Computed values

According to r2SCAN+rVV10, substitutional Y_Hf defect at the (010) 180° domain wall of Pca2_1 HfO₂ (tetragonal pattern maintained, polar layers aligned, -2% biaxial strain orthogonal to the polar axis, defect charge q = -1, located at (0, 0, 0) of the non-polar parent cell, one defect per 52 Å² of wall) has a shortest Y bond length at the most stable site at the domain wall of 2.18 Å, a Bader atomic charge of Y in the minimum-energy configuration at the domain wall of 2.25 e, a shortest bond length of Y in the energetically favoured domain of 2.13 Å and a Bader charge on Y in the energetically favoured domain of 2.24 e.